Computed values

crystal  space group  functional  result  lab value
trigonal Co2O6Ta  P-31m  r2SCAN  density 7.72 g/cm³; signed distance to the hull of all other phases (positive above) 51 meV/atom; cohesive energy (E_coh) 5.72 eV atom⁻¹; density of states at the Fermi level 0.56 per eV per atom  -
orthorhombic FeMn3Si6  Pcc2  r2SCAN  density 5.23 g/cm³; signed distance to the hull of all other phases (positive above) 168 meV/atom; cohesive energy (E_coh) 4.36 eV atom⁻¹; density of states at the Fermi level 0.18 per eV per atom  -
CuMg3O4  Cmmm  r2SCAN+U  density 4.42 g/cm³; signed distance to the hull of all other phases (positive above) 38 meV/atom  -
rhombohedral Be7Fe6  R-3m  r2SCAN  density 5.44 g/cm³; signed distance to the hull of all other phases (positive above) 38 meV/atom; cohesive energy (E_coh) 4.35 eV atom⁻¹; density of states at the Fermi level 0.44 per eV per atom  -
perovskite magnesium metagermanate  -  r2SCAN  density 5.25 g/cm³; signed distance to the hull of all other phases (positive above) 100 meV/atom; cohesive energy (E_coh) 5.07 eV atom⁻¹  MgGeO3 (ilmenite, R-3): density = 4.97 g/cm³
monoclinic Ba5Hf4KO18OsTc  P2/m  r2SCAN  density 8.01 g/cm³  -
WNi3P5  Pmn21  r2SCAN+rVV10  density 7.21 g/cm³; signed distance to the hull of all other phases (positive above) 73 meV/atom; cohesive energy (E_coh) 4.96 eV atom⁻¹; density of states at the Fermi level 0.39 per eV per atom  -
tetragonal GeMnY  P4/nmm  r2SCAN  density 5.98 g/cm³; cohesive energy (E_coh) 4.46 eV atom⁻¹; density of states at the Fermi level 0.255 per eV per atom  -
Ti2Ge  P63/mmc  r2SCAN  density 5.96 g/cm³; cohesive energy (E_coh) 5.02 eV atom⁻¹; density of states at the Fermi level 0.084 per eV per atom  -
orthorhombic NNiSr  Pnma  PBEsol  density 5.12 g/cm³; signed distance to the hull of all other phases (positive above) 75 meV/atom; density of states at the Fermi level 0.31 per eV per atom  -
hexagonal Ge3MoN4  P-6m2  r2SCAN  density 5.37 g/cm³; signed distance to the hull of all other phases (positive above) 118 meV/atom; cohesive energy (E_coh) 4.70 eV atom⁻¹; density of states at the Fermi level 0.08 per eV per atom  -
orthorhombic AsLaSe  Pnma  r2SCAN+rVV10  density 6.36 g/cm³; signed distance to the hull of all other phases (positive above) 13 meV/atom; cohesive energy (E_coh) 5.13 eV atom⁻¹; density of states at the Fermi level 0.00 per eV per atom  -
rhombohedral Al3B  R-3m  r2SCAN  density 2.53 g/cm³; signed distance to the hull of all other phases (positive above) 267 meV/atom; cohesive energy (E_coh) 4.00 eV atom⁻¹; density of states at the Fermi level 0.32 per eV per atom  -
rhombohedral NTa2Zn4  R-3m  r2SCAN  density 10.68 g/cm³; signed distance to the hull of all other phases (positive above) 173 meV/atom; cohesive energy (E_coh) 4.09 eV atom⁻¹; density of states at the Fermi level 0.29 per eV per atom  -
monoclinic N2O9Zr2  C2/m  r2SCAN+rVV10  density 2.83 g/cm³; cohesive energy (E_coh) 5.43 eV atom⁻¹  -
orthorhombic AsGeSbSe5  Pnma  r2SCAN+rVV10  density 5.20 g/cm³; signed distance to the hull of all other phases (positive above) 12 meV/atom; cohesive energy (E_coh) 3.16 eV atom⁻¹  -
monoclinic BiRh3S6  P2_1/c  r2SCAN+rVV10  density 6.46 g/cm³; signed distance to the hull of all other phases (positive above) 38 meV/atom; cohesive energy (E_coh) 4.41 eV atom⁻¹  -
monoclinic Fe4Se5V  P2_1/m  r2SCAN+rVV10  density 5.59 g/cm³; signed distance to the hull of all other phases (positive above) 59 meV/atom; cohesive energy (E_coh) 4.28 eV atom⁻¹  -
BeB10C4  C2  r2SCAN  density 2.59 g/cm³; signed distance to the hull of all other phases (positive above) 140 meV/atom; cohesive energy (E_coh) 6.42 eV atom⁻¹  -
MnVSiO4  Pnma  r2SCAN+U  density 4.15 g/cm³; signed distance to the hull of all other phases (positive above) 30 meV/atom  -
monoclinic Ba2O4V  P2_1/c  r2SCAN+U  density 5.33 g/cm³; signed distance to the hull of all other phases (positive above) -8 meV/atom  -
tetragonal AlCa2O6V  I4_1/a  r2SCAN  density 3.51 g/cm³; signed distance to the hull of all other phases (positive above) 25 meV/atom; cohesive energy (E_coh) 6.08 eV atom⁻¹  -
PdV2S6  P-31m  r2SCAN  density 3.84 g/cm³; signed distance to the hull of all other phases (positive above) 113 meV/atom; cohesive energy (E_coh) 4.16 eV atom⁻¹; density of states at the Fermi level 0.12 per eV per atom  -
monoclinic BeCN2  Cc  r2SCAN  density 2.85 g/cm³; signed distance to the hull of all other phases (positive above) 204 meV/atom; cohesive energy (E_coh) 5.64 eV atom⁻¹  -
orthorhombic Ru3Si  Pmma  r2SCAN  density 10.60 g/cm³; signed distance to the hull of all other phases (positive above) 38 meV/atom; cohesive energy (E_coh) 6.18 eV atom⁻¹; density of states at the Fermi level 0.46 per eV per atom  -
tetragonal CaN2Ni  P4/mmm  r2SCAN  density 3.70 g/cm³; signed distance to the hull of all other phases (positive above) 221 meV/atom; cohesive energy (E_coh) 4.43 eV atom⁻¹  -
orthorhombic AsCrFMn  Pmmn  r2SCAN+rVV10  density 5.86 g/cm³; signed distance to the hull of all other phases (positive above) 81 meV/atom; cohesive energy (E_coh) 4.02 eV atom⁻¹; density of states at the Fermi level 0.31 per eV per atom  -
hexagonal NSc7  P6_3/mmc  r2SCAN  density 3.18 g/cm³; signed distance to the hull of all other phases (positive above) 23 meV/atom; cohesive energy (E_coh) 4.65 eV atom⁻¹; density of states at the Fermi level 0.64 per eV per atom  -
AgBiF4  I41/amd  r2SCAN  density 7.18 g/cm³; signed distance to the hull of all other phases (positive above) 17 meV/atom; cohesive energy (E_coh) 3.56 eV atom⁻¹  -
trigonal Sc2Te5W  P312  r2SCAN+rVV10  density 6.50 g/cm³; signed distance to the hull of all other phases (positive above) 53 meV/atom; cohesive energy (E_coh) 4.56 eV atom⁻¹; density of states at the Fermi level 0.08 per eV per atom  -
tetragonal BaMgPb  P4/nmm  r2SCAN  density 5.97 g/cm³; signed distance to the hull of all other phases (positive above) -87 meV/atom; cohesive energy (E_coh) 2.83 eV atom⁻¹; density of states at the Fermi level 0.08 per eV per atom  -
orthorhombic Mo2O6Sr  Pbcn  r2SCAN  density 5.34 g/cm³; signed distance to the hull of all other phases (positive above) 117 meV/atom; cohesive energy (E_coh) 5.78 eV atom⁻¹  -